Calculated properties

Calculations on sodium manganese dioxide (space group P$\bar{1}$) ((001) plane strained biaxially by -2%) with MACE-MPA-0+D3(BJ) (machine-learned potential) yield a ΔE vs. the undeformed cell of 9.077 meV per atom and an average in-plane stress (σ$_{xx}$ + σ$_{yy}$)/2 (tensile > 0) of -6.822 GPa.
With r2SCAN+D3(BJ), we obtain for Cu3Ge (space group P-6m2) (remark: doubtful: it includes the strain energy of another functional's geometry) an E$_{form}$ of 0.2 eV per atom.